{"compound": "Hg2ILiS2", "space_group": "Cmc2_1", "method": "r²SCAN", "enthalpy of formation [eV atom⁻¹]": -0.61}
{"compound": "BGaLi2O4", "space_group": "I-4", "method": "HSE06", "enthalpy of formation [eV atom⁻¹]": -2.27}
{"compound": "CsRbS", "space_group": "F-43m", "method": "r²SCAN", "enthalpy of formation [eV atom⁻¹]": -1.21}
{"compound": "Ag2NaPS4", "space_group": "I-42m", "method": "r²SCAN", "enthalpy of formation [eV atom⁻¹]": -0.53}
{"compound": "H2NbZr2", "space_group": "I4/mmm", "method": "r²SCAN", "enthalpy of formation [eV atom⁻¹]": -0.25}
{"compound": "MgNiF6", "space_group": "R-3", "method": "r²SCAN", "enthalpy of formation [eV atom⁻¹]": -2.50}
{"compound": "PbSSeSn", "space_group": "P4/nmm", "method": "rev-vdW-DF2", "enthalpy of formation [eV atom⁻¹]": -0.53}
{"compound": "Na6SnSb", "space_group": "P-6m2", "method": "PBEsol", "enthalpy of formation [eV atom⁻¹]": -0.27}